First-principles data

At the scalar-relativistic r²SCAN level, the isolated neutral Sr–Y diatomic system (lowest electronic state found, the interaction energy over the bare nuclei's repulsion) (remark: not checked against measurements) shows a Coulomb screening factor for atoms 1.3 Å apart of 0.00399, a Coulomb screening factor for atoms 1.4 Å apart of 0.00298, a Coulomb screening factor for atoms 1.5 Å apart of 0.00221, a Coulomb screening factor for atoms 1.6 Å apart of 0.00163, a Coulomb screening factor for atoms 1.8 Å apart of 0.000879 and a Coulomb screening factor for atoms 2 Å apart of 0.000470.
According to scalar-relativistic r²SCAN, an isolated pair of neutral Li and S atoms (lowest electronic state found, the interaction energy over the bare nuclei's repulsion) (remark: not checked against measurements) has a Coulomb screening factor for atoms 0.05 Å apart of 0.713, a Coulomb screening factor for atoms 0.07 Å apart of 0.639, a Coulomb screening factor for atoms 0.1 Å apart of 0.545, a Coulomb screening factor for atoms 0.125 Å apart of 0.480, a Coulomb screening factor for atoms 0.15 Å apart of 0.426 and a Coulomb screening factor for atoms 0.2 Å apart of 0.347.
At the scalar-relativistic r²SCAN level, the Re–Re pair (neutral atoms, isolated) (lowest electronic state found, the interaction energy over the bare nuclei's repulsion) (remark: not checked against measurements; lacks spin-orbit coupling, which matters here) shows a Coulomb screening factor for atoms 1.1 Å apart of 0.00224, a Coulomb screening factor for atoms 1.2 Å apart of 0.00145, a Coulomb screening factor for atoms 1.3 Å apart of 0.000916, a Coulomb screening factor for atoms 1.4 Å apart of 0.000549, a Coulomb screening factor for atoms 1.5 Å apart of 0.000303 and a Coulomb screening factor for atoms 1.6 Å apart of 0.000142.
According to scalar-relativistic r²SCAN, the isolated neutral B–Co diatomic system (lowest electronic state found, the interaction energy over the bare nuclei's repulsion) (remark: not checked against measurements) has a Coulomb screening factor for atoms 0.35 Å apart of 0.139, a Coulomb screening factor for atoms 0.4 Å apart of 0.113, a Coulomb screening factor for atoms 0.45 Å apart of 0.0928 and a Coulomb screening factor for atoms 0.5 Å apart of 0.0757.
At the scalar-relativistic r²SCAN level, an isolated pair of neutral Al and V atoms (lowest electronic state found, the interaction energy over the bare nuclei's repulsion) (remark: not checked against measurements) shows a Coulomb screening factor for atoms 0.15 Å apart of 0.362, a Coulomb screening factor for atoms 0.2 Å apart of 0.276, a Coulomb screening factor for atoms 0.25 Å apart of 0.218, a Coulomb screening factor for atoms 0.3 Å apart of 0.179, a Coulomb screening factor for atoms 0.35 Å apart of 0.143 and a Coulomb screening factor for atoms 0.4 Å apart of 0.114.
According to scalar-relativistic r²SCAN, the isolated neutral H–Ti diatomic system (lowest electronic state found, the interaction energy over the bare nuclei's repulsion) (remark: not checked against measurements) has a Coulomb screening factor for atoms 0.25 Å apart of 0.294 and a Coulomb screening factor for atoms 0.3 Å apart of 0.243.
At the scalar-relativistic r²SCAN level, the isolated neutral Au–Bi diatomic system (lowest electronic state found, the interaction energy over the bare nuclei's repulsion) (remark: not checked against measurements) shows a Coulomb screening factor for atoms 1 Å apart of 0.00435 and a Coulomb screening factor for atoms 1.1 Å apart of 0.00308.
At the scalar-relativistic r²SCAN level, the isolated neutral Al–Ir diatomic system (lowest electronic state found, the interaction energy over the bare nuclei's repulsion) (remark: not checked against measurements; lacks spin-orbit coupling, which matters here) shows a Coulomb screening factor for atoms 0.9 Å apart of 0.0112, a Coulomb screening factor for atoms 1 Å apart of 0.00778, a Coulomb screening factor for atoms 1.1 Å apart of 0.00535, a Coulomb screening factor for atoms 1.2 Å apart of 0.00360, a Coulomb screening factor for atoms 1.3 Å apart of 0.00238 and a Coulomb screening factor for atoms 1.4 Å apart of 0.00152.
According to scalar-relativistic r²SCAN, the isolated neutral Sc–Ni diatomic system (lowest electronic state found, the interaction energy over the bare nuclei's repulsion) (remark: not checked against measurements) has a Coulomb screening factor for atoms 1.8 Å apart of -0.000536.
According to scalar-relativistic r²SCAN, an isolated pair of neutral P and Xe atoms (lowest electronic state found, the interaction energy over the bare nuclei's repulsion) (remark: not checked against measurements) has a Coulomb screening factor for atoms 3.25 Å apart of 4.29e-05, a Coulomb screening factor for atoms 3.5 Å apart of 1.73e-05 and a Coulomb screening factor for atoms 3.75 Å apart of 4.73e-06.
According to scalar-relativistic r²SCAN, an isolated pair of neutral F and Ir atoms (lowest electronic state found, the interaction energy over the bare nuclei's repulsion) (remark: not checked against measurements) has a Coulomb screening factor for atoms 0.2 Å apart of 0.216, a Coulomb screening factor for atoms 0.25 Å apart of 0.166, a Coulomb screening factor for atoms 0.3 Å apart of 0.128, a Coulomb screening factor for atoms 0.35 Å apart of 0.0998, a Coulomb screening factor for atoms 0.4 Å apart of 0.0790 and a Coulomb screening factor for atoms 0.45 Å apart of 0.0634.
According to scalar-relativistic r²SCAN, the isolated neutral H–K diatomic system (lowest electronic state found, the interaction energy over the bare nuclei's repulsion) (remark: not checked against measurements) has a Coulomb screening factor for atoms 0.6 Å apart of 0.0936, a Coulomb screening factor for atoms 0.7 Å apart of 0.0679, a Coulomb screening factor for atoms 0.8 Å apart of 0.0511, a Coulomb screening factor for atoms 0.9 Å apart of 0.0399, a Coulomb screening factor for atoms 1 Å apart of 0.0307 and a Coulomb screening factor for atoms 1.1 Å apart of 0.0230.
At the scalar-relativistic r²SCAN level, the isolated neutral Ar–Zn diatomic system (lowest electronic state found, the interaction energy over the bare nuclei's repulsion) (remark: not checked against measurements) shows a Coulomb screening factor for atoms 0.5 Å apart of 0.0673, a Coulomb screening factor for atoms 0.6 Å apart of 0.0436, a Coulomb screening factor for atoms 0.7 Å apart of 0.0286, a Coulomb screening factor for atoms 0.8 Å apart of 0.0197, a Coulomb screening factor for atoms 0.9 Å apart of 0.0141 and a Coulomb screening factor for atoms 1 Å apart of 0.0104.
According to scalar-relativistic r²SCAN, the isolated neutral Rh–In diatomic system (lowest electronic state found, the interaction energy over the bare nuclei's repulsion) (remark: not checked against measurements) has a Coulomb screening factor for atoms 0.8 Å apart of 0.0152, a Coulomb screening factor for atoms 0.9 Å apart of 0.0106, a Coulomb screening factor for atoms 1 Å apart of 0.00758, a Coulomb screening factor for atoms 1.1 Å apart of 0.00542, a Coulomb screening factor for atoms 1.2 Å apart of 0.00386 and a Coulomb screening factor for atoms 1.3 Å apart of 0.00270.
According to scalar-relativistic r²SCAN, the isolated neutral O–K diatomic system (lowest electronic state found, the interaction energy over the bare nuclei's repulsion) (remark: not checked against measurements) has a Coulomb screening factor for atoms 0.8 Å apart of 0.0271, a Coulomb screening factor for atoms 0.9 Å apart of 0.0174, a Coulomb screening factor for atoms 1 Å apart of 0.0113, a Coulomb screening factor for atoms 1.1 Å apart of 0.00737, a Coulomb screening factor for atoms 1.2 Å apart of 0.00485 and a Coulomb screening factor for atoms 1.3 Å apart of 0.00309.
According to scalar-relativistic r²SCAN, the isolated neutral Mn–Hg diatomic system (lowest electronic state found, the interaction energy over the bare nuclei's repulsion) (remark: not checked against measurements) has a Coulomb screening factor for atoms 2.2 Å apart of 9.74e-05, a Coulomb screening factor for atoms 2.4 Å apart of 3.69e-05, a Coulomb screening factor for atoms 2.6 Å apart of 6.84e-06 and a Coulomb screening factor for atoms 2.8 Å apart of -7.15e-06.
At the scalar-relativistic r²SCAN level, an isolated pair of neutral O and Tl atoms (lowest electronic state found, the interaction energy over the bare nuclei's repulsion) (remark: not checked against measurements; lacks spin-orbit coupling, which matters here) shows a Coulomb screening factor for atoms 1.4 Å apart of 0.000994, a Coulomb screening factor for atoms 1.5 Å apart of 0.000338, a Coulomb screening factor for atoms 1.6 Å apart of -9.82e-05 and a Coulomb screening factor for atoms 1.8 Å apart of -0.000555.
According to scalar-relativistic r²SCAN, an isolated pair of neutral P atoms (lowest electronic state found, the interaction energy over the bare nuclei's repulsion) (remark: not checked against measurements) has a Coulomb screening factor for atoms 0.125 Å apart of 0.437, a Coulomb screening factor for atoms 0.15 Å apart of 0.384, a Coulomb screening factor for atoms 0.2 Å apart of 0.298, a Coulomb screening factor for atoms 0.25 Å apart of 0.234, a Coulomb screening factor for atoms 0.3 Å apart of 0.189 and a Coulomb screening factor for atoms 0.35 Å apart of 0.158.
According to scalar-relativistic r²SCAN, the isolated neutral H–Te diatomic system (lowest electronic state found, the interaction energy over the bare nuclei's repulsion) (remark: not checked against measurements) has a Coulomb screening factor for atoms 0.05 Å apart of 0.647, a Coulomb screening factor for atoms 0.07 Å apart of 0.565, a Coulomb screening factor for atoms 0.1 Å apart of 0.469, a Coulomb screening factor for atoms 0.125 Å apart of 0.405, a Coulomb screening factor for atoms 0.15 Å apart of 0.355 and a Coulomb screening factor for atoms 0.2 Å apart of 0.283.
At the scalar-relativistic r²SCAN level, an isolated pair of neutral P and Cl atoms (lowest electronic state found, the interaction energy over the bare nuclei's repulsion) (remark: not checked against measurements) shows a Coulomb screening factor for atoms 1.6 Å apart of -0.000107 and a Coulomb screening factor for atoms 1.8 Å apart of -0.00145.
At the scalar-relativistic r²SCAN level, the isolated neutral Al–Mn diatomic system (lowest electronic state found, the interaction energy over the bare nuclei's repulsion) (remark: not checked against measurements) shows a Coulomb screening factor for atoms 1 Å apart of 0.0130, a Coulomb screening factor for atoms 1.1 Å apart of 0.00899, a Coulomb screening factor for atoms 1.2 Å apart of 0.00630, a Coulomb screening factor for atoms 1.3 Å apart of 0.00438, a Coulomb screening factor for atoms 1.4 Å apart of 0.00304 and a Coulomb screening factor for atoms 1.5 Å apart of 0.00207.
At the scalar-relativistic r²SCAN level, the isolated neutral Sc–Ir diatomic system (lowest electronic state found, the interaction energy over the bare nuclei's repulsion) (remark: not checked against measurements) shows a Coulomb screening factor for atoms 0.3 Å apart of 0.118, a Coulomb screening factor for atoms 0.35 Å apart of 0.0919, a Coulomb screening factor for atoms 0.4 Å apart of 0.0720, a Coulomb screening factor for atoms 0.45 Å apart of 0.0569, a Coulomb screening factor for atoms 0.5 Å apart of 0.0455 and a Coulomb screening factor for atoms 0.6 Å apart of 0.0302.
At the scalar-relativistic r²SCAN level, an isolated pair of neutral Ag and Pb atoms (lowest electronic state found, the interaction energy over the bare nuclei's repulsion) (remark: not checked against measurements) shows a Coulomb screening factor for atoms 0.9 Å apart of 0.00835, a Coulomb screening factor for atoms 1 Å apart of 0.00590 and a Coulomb screening factor for atoms 1.1 Å apart of 0.00422.
At the scalar-relativistic r²SCAN level, the isolated neutral O–Xe diatomic system (lowest electronic state found, the interaction energy over the bare nuclei's repulsion) (remark: not checked against measurements) shows a Coulomb screening factor for atoms 0.5 Å apart of 0.0695, a Coulomb screening factor for atoms 0.6 Å apart of 0.0477, a Coulomb screening factor for atoms 0.7 Å apart of 0.0339, a Coulomb screening factor for atoms 0.8 Å apart of 0.0245, a Coulomb screening factor for atoms 0.9 Å apart of 0.0173 and a Coulomb screening factor for atoms 1 Å apart of 0.0117.
At the scalar-relativistic r²SCAN level, the isolated neutral Lu–Bi diatomic system (lowest electronic state found, the interaction energy over the bare nuclei's repulsion) (remark: not checked against measurements) shows a Coulomb screening factor for atoms 1 Å apart of 0.00400 and a Coulomb screening factor for atoms 1.1 Å apart of 0.00285.
At the scalar-relativistic r²SCAN level, the isolated neutral B–Ca diatomic system (lowest electronic state found, the interaction energy over the bare nuclei's repulsion) (remark: not checked against measurements) shows a Coulomb screening factor for atoms 0.1 Å apart of 0.523, a Coulomb screening factor for atoms 0.125 Å apart of 0.461, a Coulomb screening factor for atoms 0.15 Å apart of 0.410, a Coulomb screening factor for atoms 0.2 Å apart of 0.330, a Coulomb screening factor for atoms 0.25 Å apart of 0.264 and a Coulomb screening factor for atoms 0.3 Å apart of 0.212.
At the scalar-relativistic r²SCAN level, an isolated pair of neutral Li and Bi atoms (lowest electronic state found, the interaction energy over the bare nuclei's repulsion) (remark: not checked against measurements; lacks spin-orbit coupling, which matters here) shows a Coulomb screening factor for atoms 0.7 Å apart of 0.0319, a Coulomb screening factor for atoms 0.8 Å apart of 0.0231, a Coulomb screening factor for atoms 0.9 Å apart of 0.0166, a Coulomb screening factor for atoms 1 Å apart of 0.0121, a Coulomb screening factor for atoms 1.1 Å apart of 0.00891 and a Coulomb screening factor for atoms 1.2 Å apart of 0.00663.
At the scalar-relativistic r²SCAN level, the isolated neutral Nb–Te diatomic system (lowest electronic state found, the interaction energy over the bare nuclei's repulsion) (remark: not checked against measurements) shows a Coulomb screening factor for atoms 2.4 Å apart of -0.000294.
According to scalar-relativistic r²SCAN, an isolated pair of neutral Br and Lu atoms (lowest electronic state found, the interaction energy over the bare nuclei's repulsion) (remark: not checked against measurements) has a Coulomb screening factor for atoms 0.8 Å apart of 0.0114, a Coulomb screening factor for atoms 0.9 Å apart of 0.00792, a Coulomb screening factor for atoms 1 Å apart of 0.00557, a Coulomb screening factor for atoms 1.1 Å apart of 0.00393, a Coulomb screening factor for atoms 1.2 Å apart of 0.00281 and a Coulomb screening factor for atoms 1.3 Å apart of 0.00202.
At the scalar-relativistic r²SCAN level, the isolated neutral P–Cs diatomic system (lowest electronic state found, the interaction energy over the bare nuclei's repulsion) (remark: not checked against measurements) shows a Coulomb screening factor for atoms 1.2 Å apart of 0.00780, a Coulomb screening factor for atoms 1.3 Å apart of 0.00575, a Coulomb screening factor for atoms 1.4 Å apart of 0.00415, a Coulomb screening factor for atoms 1.5 Å apart of 0.00294, a Coulomb screening factor for atoms 1.6 Å apart of 0.00205 and a Coulomb screening factor for atoms 1.8 Å apart of 0.000946.
At the scalar-relativistic r²SCAN level, the isolated neutral V–Kr diatomic system (lowest electronic state found, the interaction energy over the bare nuclei's repulsion) (remark: not checked against measurements) shows a Coulomb screening factor for atoms 0.6 Å apart of 0.0404, a Coulomb screening factor for atoms 0.7 Å apart of 0.0289 and a Coulomb screening factor for atoms 0.8 Å apart of 0.0208.
At the scalar-relativistic r²SCAN level, an isolated pair of neutral Ge and Pd atoms (lowest electronic state found, the interaction energy over the bare nuclei's repulsion) (remark: not checked against measurements) shows a Coulomb screening factor for atoms 1.3 Å apart of 0.00224, a Coulomb screening factor for atoms 1.4 Å apart of 0.00141, a Coulomb screening factor for atoms 1.5 Å apart of 0.000821, a Coulomb screening factor for atoms 1.6 Å apart of 0.000415, a Coulomb screening factor for atoms 1.8 Å apart of -5.5e-05 and a Coulomb screening factor for atoms 2 Å apart of -0.000260.